formula & space group & theory & result \\
\hline
L21 NdAg2In & - & DFT-r2SCAN & Nd 5d partial density of states at the Fermi level per eV per Nd atom 0.68; Ag 4d partial density of states at the Fermi level per eV per Ag atom 0.042; In 5s partial density of states at the Fermi level per eV per In atom 0.015; In 5p partial density of states at the Fermi level per eV per In atom 0.38 \\
V$_{3}$MoMn$_{2}$ & P4/mmm, No. 123 & DFT-r2SCAN & V 3d partial density of states at the Fermi level per eV per V atom 0.30; Mo 4d partial density of states at the Fermi level per eV per Mo atom 0.22; Mn 3d partial density of states at the Fermi level per eV per Mn atom 0.25 \\